{"formula": "amorphous SiO2 with 4.1 OH/nm²", "case": "tricarbonyl(cycloheptatriene)molybdenum adsorbed on a full inhibitor layer of bis(dimethylamino)dimethylsilane (bound by SiMe2(NMe2)2 + H* → SiC4H12N* + C2H7N; 2.1 per nm²), less one molecule per cell,, 1.45 nm² cell, gas at 10 Pa", "xc": "transition-state theory on optB88-vdW//r2SCAN+rVV10", "remark": "not checked against measurements; one patch of a glass that a learned potential made; the reference layer relaxed to a lower form; the slab has a lower form; with estimated vibrations", "log10 of the equilibrium fractional coverage by the intact molecule at 250 °C, ignoring reactions": -4.9}